With PET-MAD-S 1.6 (machine-learned potential), we obtain for trigonal indium aluminum phosphide In<sub>5</sub>AlP<sub>6</sub> [P3m1, no. 156] a ΔE<sub>f</sub> of -0.4 eV atom⁻¹.